Simulation summary

compound; case; method; remark; result
amorphous Ta2O5 with 4.7 OH groups/nm²; "O atom (in C4H14N2OZr; bonded to H and Zr; accepting an H bond from O, donating an H bond to O) of the adsorbed product of the step O-Zr(NMe2)3* + H2O → O-Zr(NMe2)2(OH)* + HNMe2 (earlier: Zr(NMe2)4 binds at O-H and loses NMe2 as HNMe2), coverage 0.79 × 10¹⁴ cm⁻²"; r2SCAN on r2SCAN+rVV10 geometries; "one small patch, and a learned potential made the glass; the surface is metastable, as it has a lower form; one NMe2 had taken a further hydrogen beforehand, which the equation doesn't show; the product may have lower forms"; "Bader charge of O (ground state) -1.27 e; Bader charge of O (with the core hole, counting its charge) -0.80 e; adsorbate's gain of Bader electrons with the core hole (which overstates the charge transfer) 0.20"
hydroxylated (-111) surface of monoclinic HfO2 (2.3 terminal OH/nm², 2.3 bridging OH/nm², 2.3 H2O/nm²); "O atom (bonded to Ru; accepting an H bond from O) of intact adsorbed RuO4, coverage 0.76 × 10¹⁴ cm⁻²"; r2SCAN on r2SCAN+rVV10 geometries; a bond of the surface opens; Bader charge of O (ground state) -0.69 e